Within MACE-MPA-0 (machine-learned potential), Fe3Co4PtPd4 [No. 25] ((010) biaxial strain, ε = -2.25%) is found to have an average volume per atom of 13.1 Å³/atom.